DFT results

ZB GaAs, Ga-site W (WGa), charge +1, spin 1, about Td symmetry, nucleus: As with 4 Ga at 2.45 to 2.46 Å, 6.18 Å from the atom with the most spin, mean of 12 alike by r2SCAN on HSE06 geometries (remark: the isotropic part lacks core polarization; in a test radical the isotropic part was over 25% off the all-electron value) => ⁷⁵As isotropic hyperfine coupling constant a_iso 3.38 MHz, b(⁷⁵As) (anisotropic hf term, A∥ = a + 2b) 0.48 MHz
wurtzite GaN [P63mc], As on N's site next to Sc on Ga's site, charge +2, spin 1, about Cs symmetry, nucleus: As with 3 Ga at 2.39 to 2.41 Å and 1 Sc at 2.52 Å, part of the defect and with the most spin by DD-PBE0 on HSE06 geometries (remark: the isotropic part lacks core polarization) => ⁷⁵As isotropic hyperfine coupling constant a_iso -49.6 MHz, b(⁷⁵As) (anisotropic hf term, A∥ = a + 2b) -82.1 MHz